Computed values

compound, symmetry, functional, result
rubidium cerium bismuth sulfide Rb4Ce3BiS8, R-3m, r²SCAN+rVV10, closest Bi–S contact distance 2.86 Å; closest Ce–S contact distance 2.87 Å; closest Rb–S contact distance 3.33 Å
UPtIn, P-62m, r²SCAN, shear modulus G 42.7 GPa; Young's modulus (Y) 114 GPa; Poisson ratio (ν) 0.33; volumetric mass density 13.6 g cm⁻³; bulk modulus 109 GPa; universal anisotropy index A^U 0.70
Na2PdH2, I4/mmm, r²SCAN, average Bader volume per Na atom 9.4 Å³; average Bader volume per Pd atom 27.0 Å³; average Bader volume per H atom 12.3 Å³
mercury uranium bromide Hg3UBr6, Pnnm, r²SCAN+rVV10, per-atom electron population of the occupied Hg(5d) states 10; band center ε_5d − E_F of occupied Hg states -6.32 eV; per-atom electron population of the occupied U(6d) states 2.6; per-atom electron population of the occupied U(5f) states 2.8; band center ε_5f − E_F of occupied U states -1.95 eV; per-atom electron population of the occupied Br(4p) states 5.2
intermetallic LaMg2Al, Cmcm, r²SCAN, average QTAIM charge of La 1.08 e; average QTAIM charge of Al -2.80 e
LiInBr4, P-42c, r²SCAN+rVV10, EFG V_zz (Li) -0.012 ×10²¹ V/m²; Li-site field-gradient asymmetry parameter 0.00; magnitude of the Li quadrupole coupling constant 0.011 MHz; max. NQR freq. (Li) 0.006 MHz; EFG V_zz (In) 0.37 ×10²¹ V/m²; In-site field-gradient asymmetry parameter 0.85
C18H12Cl2MnN6, P-1, r²SCAN+rVV10, E_f -0.1 eV/atom
thallium indium fluoride TlIn2F7, Cmmm, r²SCAN shifted to the HSE06 gap, index of refraction for a-polarized light (589 nm) 1.64; real part of the refractive index for E ∥ b at 589 nm 1.65; refractive index n in the crystallographic c direction at λ = 589 nm 1.63
intermetallic Ti6Ru5Ga, Immm, r²SCAN, Ti 3d partial density of states at the Fermi level per eV per Ti atom 0.42; Ru 4d partial density of states at the Fermi level per eV per Ru atom 0.12; Ga 4s partial density of states at the Fermi level per eV per Ga atom 0.004; Ga 4p partial density of states at the Fermi level per eV per Ga atom 0.091
intermetallic Nb6IrPt, Pm-3, r²SCAN, interband part of Im ε(ω) at a photon energy of 0.5 eV 131; interband part of Im ε(ω) at a photon energy of 0.75 eV 81; interband part of Im ε(ω) at a photon energy of 1 eV 63; interband part of Im ε(ω) at a photon energy of 1.25 eV 50; interband part of Im ε(ω) at a photon energy of 1.5 eV 47; interband part of Im ε(ω) at a photon energy of 2 eV 37
ordered In1.5Ga0.5O3, Cmc21, r²SCAN shifted to the HSE06 gap, long-wavelength refractive index 2.02; clamped-ion dielectric permittivity ε(∞) 4.06; n(589 nm) 2.08; long-wavelength birefringence 0.034; Δn at 589 nm 0.033; energy at which direct absorption first reaches 1 per micrometre 3.07 eV
BaMgB2O5, P21/c, r²SCAN, magnitude of the Mg quadrupole coupling constant 9.14 MHz; max. NQR freq. (Mg) 2.64 MHz